## MnNi4 in Cmmm, No. 65
r²SCAN results
net magnetization: 1.26 μ_B/atom
experiment: Ni0.8Mn0.2 (alloy): saturation moment per atom = 0.43 μB (96 K, at elevated temperature, not extrapolated to 0 K, magnetization)

## Ag4CdGe2S7 in Cc, No. 9
r²SCAN results
net magnetization: 0.00 μ_B/atom

## Y4Mg3Tl in R-3m, No. 166
r²SCAN results
net magnetization: 0.00 μ_B/atom

## Ba2Ta2O7 in Cmcm, No. 63
r²SCAN results
net magnetization: 0.00 μ_B/atom

## Rb2S3 in Cmc21
r²SCAN+rVV10 results
net magnetization: 0.00 μ_B/atom

## InNbO4 in P2/c, No. 13
HSE results
net magnetization: 0.00 μ_B/atom

## MgZr3O in Cmcm, No. 63
r²SCAN results
net magnetization: 0.00 μ_B/atom

## Cu2AlBS4 in I-4, No. 82
r²SCAN+rVV10 results
net magnetization: 0.00 μ_B/atom